Simulation summary

CsWSbO$_6$ in Ima2 / DFT (r2SCAN) / calculated minimum vertical gap between the valence and conduction bands 3.58 eV
Ho3Pt3PbGe2 in P-62m / DFT (PBE) / D$_{calc}$ 12.66 g/cm3 / formation energy with respect to competing phases 137 meV atom⁻¹ / electronic DOS g(E$_F$) 0.43 per eV per atom
copper nickel fluoride (CuNiF$_6$) in R$\bar{3}$ / r2SCAN+rVV10 (remark: the magnetic order is undecided) / largest local moment 1.05 μ_B / magnetization 0.14 T / absolute spin polarisation at the Fermi level 100 %
cerium thorium carbide (CeThC) in P4/nmm / DFT (r2SCAN) / D$_{calc}$ 8.77 g/cm3 / energy of cohesion 6.09 eV per atom / electronic DOS g(E$_F$) 0.858 per eV per atom